formula; system; method; remark; E_f of the added O vs. O₂ at 0 K (uncorrected) [eV]; defect-induced Bader electron gain of the bottom electrode's own atoms; Bader electron transfer from the defect to the top electrode atoms; Bader charge of the added O [e]
ferroelectric o-phase (Pca21) Hf₀.₅Zr₀.₅O₂ (001) layer between two grounded Mo (110) contacts; 8 cation planes thick, ordered alloy, bcc Mo strained to fit the film, abrupt single-domain model, polarization counted from cubic fluorite, polarized from bottom to top, with one added O atom between cation planes 4 and 5 from the bottom, one per 79 Å², neutral cell; r2SCAN+rVV10; not checked against measurements; 1.34; 0.00; 0.00; -0.70